Calculated properties

| formula | space group | system | theory | remark | formation energy [eV] |
|---|---|---|---|---|---|
| ordered Mg0.2Hg0.4Zn0.4S | R3m | neutral S monovacancy (site 1 of 5), relative to the pure elements, supercell of 30 atoms | PBEsol | - | 2.2 |
| VNi6Si | P4/mmm | neutral vanadium-on-Ni antisite defect (next to 8 Ni, 2 Si and 2 V), relative to the pure elements, supercell of 32 atoms | r2SCAN+rVV10 | doubtful: it includes the strain energy of another functional's geometry | 0.4 |
| ordered Mg0.625Zn0.375O | P3m1 | neutral O monovacancy (site 1 of 8), relative to the pure elements, supercell of 48 atoms | SevenNet-l3i5 (machine-learned potential) | - | 4.2 |
| ScTi5N6 | C2/m | neutral N vacancy (site 2 of 2), 36-atom cell, from the pure elements | PBEsol | - | 3.0 |
| RhPd14Ag | Amm2 | neutral Ag-on-Pd antisite defect (site 3 of 7), relative to the pure elements, supercell of 48 atoms | r2SCAN | doubtful | 0.0 |
| SrLaRh2N2 | P-4m2 | neutral N self-interstitial, relative to the pure elements, supercell of 24 atoms | r2SCAN+D3(BJ)-ATM+SOC | - | 1.1 |
| Zn3GaO4 | I-42m | neutral Ga-on-Zn antisite defect (site 2 of 2), relative to the pure elements, supercell of 32 atoms | PBEsol | - | 1.0 |
| YGa6 | P4/nbm | neutral Ga monovacancy (3-fold site), Ga-rich limit, 28-atom supercell | r2SCAN+rVV10+SOC | - | 0.9 |
| YNiGe | Pnma | neutral Ge vacancy, 24-atom cell, from the pure elements | PBEsol | - | 3.0 |
| Zr2Cu2Ga3 | P2_1/m | neutral Ga-on-Zr antisite defect (9-fold site), relative to the pure elements, supercell of 28 atoms | r2SCAN | - | 3.2 |
| CrIrAl2 | Fm-3m | neutral Al vacancy, 32-atom cell, from the pure elements | HSE06 | doubtful: it includes the strain energy of another functional's geometry | 1.8 |
| La2Ir3Ga | R-3m | neutral Ir monovacancy, relative to the pure elements, supercell of 24 atoms | PBEsol | - | 1.8 |